compound	symmetry	theory	result
SnIr2Mg	P4/mmm	r2SCAN meta-GGA	imaginary part of the dielectric constant due to interband transitions at 3 eV 14; imaginary part of the dielectric constant due to interband transitions at 5 eV 7.8
InIrHo4	F-43m	r2SCAN meta-GGA	imaginary part of the dielectric constant due to interband transitions at 3 eV 15; imaginary part of the dielectric constant due to interband transitions at 5 eV 8.7
AuSc2YC	P4/mmm	r2SCAN meta-GGA	imaginary part of the dielectric constant due to interband transitions at 0.5 eV 35; imaginary part of the dielectric constant due to interband transitions at 0.75 eV 20; imaginary part of the dielectric constant due to interband transitions at 1 eV 15; imaginary part of the dielectric constant due to interband transitions at 1.25 eV 13; imaginary part of the dielectric constant due to interband transitions at 1.5 eV 13; imaginary part of the dielectric constant due to interband transitions at 2 eV 14
BiTl8	I4/mmm	r2SCAN meta-GGA	imaginary part of the dielectric constant due to interband transitions at 0.5 eV 116; imaginary part of the dielectric constant due to interband transitions at 0.75 eV 63; imaginary part of the dielectric constant due to interband transitions at 1 eV 48; imaginary part of the dielectric constant due to interband transitions at 1.25 eV 35; imaginary part of the dielectric constant due to interband transitions at 1.5 eV 27; imaginary part of the dielectric constant due to interband transitions at 2 eV 19
Al5Au7	C2/m	r2SCAN meta-GGA	imaginary part of the dielectric constant due to interband transitions at 3 eV 14; imaginary part of the dielectric constant due to interband transitions at 5 eV 4.4
Al2InPt8	C2/m	r2SCAN meta-GGA	imaginary part of the dielectric constant due to interband transitions at 3 eV 12; imaginary part of the dielectric constant due to interband transitions at 5 eV 6.4
Ca3YAu4	Im-3m	r2SCAN meta-GGA	imaginary part of the dielectric constant due to interband transitions at 0.5 eV 31; imaginary part of the dielectric constant due to interband transitions at 0.75 eV 8.8; imaginary part of the dielectric constant due to interband transitions at 1 eV 4.4; imaginary part of the dielectric constant due to interband transitions at 1.25 eV 3.6; imaginary part of the dielectric constant due to interband transitions at 1.5 eV 3.0; imaginary part of the dielectric constant due to interband transitions at 2 eV 4.3
InNi4Sb12	Im-3	r2SCAN meta-GGA	imaginary part of the dielectric constant due to interband transitions at 3 eV 21; imaginary part of the dielectric constant due to interband transitions at 5 eV 6.4
Sn3Rh4Sr2Ge	P-4m2	r2SCAN meta-GGA	imaginary part of the dielectric constant due to interband transitions at 0.5 eV 96; imaginary part of the dielectric constant due to interband transitions at 0.75 eV 51; imaginary part of the dielectric constant due to interband transitions at 1 eV 38; imaginary part of the dielectric constant due to interband transitions at 1.25 eV 30; imaginary part of the dielectric constant due to interband transitions at 1.5 eV 19; imaginary part of the dielectric constant due to interband transitions at 2 eV 11
YMo6Te8	R-3	r2SCAN+rVV10	imaginary part of the dielectric constant due to interband transitions at 3 eV 18; imaginary part of the dielectric constant due to interband transitions at 5 eV 9.7
SrLa2Ru	R3m	r2SCAN meta-GGA	imaginary part of the dielectric constant due to interband transitions at 0.5 eV 45; imaginary part of the dielectric constant due to interband transitions at 0.75 eV 36; imaginary part of the dielectric constant due to interband transitions at 1 eV 24; imaginary part of the dielectric constant due to interband transitions at 1.25 eV 23; imaginary part of the dielectric constant due to interband transitions at 1.5 eV 19; imaginary part of the dielectric constant due to interband transitions at 2 eV 18
BiMg3	I4/mmm	r2SCAN meta-GGA	imaginary part of the dielectric constant due to interband transitions at 0.5 eV 36; imaginary part of the dielectric constant due to interband transitions at 0.75 eV 38; imaginary part of the dielectric constant due to interband transitions at 1 eV 34; imaginary part of the dielectric constant due to interband transitions at 1.25 eV 29; imaginary part of the dielectric constant due to interband transitions at 1.5 eV 27; imaginary part of the dielectric constant due to interband transitions at 2 eV 24
Al3RuHf	Pm-3m	r2SCAN meta-GGA	imaginary part of the dielectric constant due to interband transitions at 0.5 eV 50; imaginary part of the dielectric constant due to interband transitions at 0.75 eV 39; imaginary part of the dielectric constant due to interband transitions at 1 eV 43; imaginary part of the dielectric constant due to interband transitions at 1.25 eV 25; imaginary part of the dielectric constant due to interband transitions at 1.5 eV 19; imaginary part of the dielectric constant due to interband transitions at 2 eV 20
Y2AlSn2	Immm	r2SCAN meta-GGA	imaginary part of the dielectric constant due to interband transitions at 3 eV 14; imaginary part of the dielectric constant due to interband transitions at 5 eV 9.3
Fe3BaGe2	P6_3/mmc	r2SCAN meta-GGA	imaginary part of the dielectric constant due to interband transitions at 0.5 eV 62; imaginary part of the dielectric constant due to interband transitions at 0.75 eV 44; imaginary part of the dielectric constant due to interband transitions at 1 eV 25; imaginary part of the dielectric constant due to interband transitions at 1.25 eV 17; imaginary part of the dielectric constant due to interband transitions at 1.5 eV 17; imaginary part of the dielectric constant due to interband transitions at 2 eV 13
Mn4GeSiC2	P-6m2	r2SCAN meta-GGA	imaginary part of the dielectric constant due to interband transitions at 3 eV 19; imaginary part of the dielectric constant due to interband transitions at 5 eV 14